| formula | system | functional | remark | energy required to remove 2 H as free atoms, with the charge staying at 0 [eV] |
|---|---|---|---|---|
| an O vacancy with added 2 H near the interface of amorphous Al2O3 on amorphous InGaZnO4 | 1.6 Å into the amorphous InGaZnO4 from interface 2 | HISS | one site in one model; the passivant doesn't stay bonded at the defect; not checked against measurements | 3.83 |